First-principles data

r²SCAN gives β-FeB (space group Pnma) an interband contribution to ε_2 at 3 eV of 12 and an interband contribution to ε_2 at 5 eV of 9.2.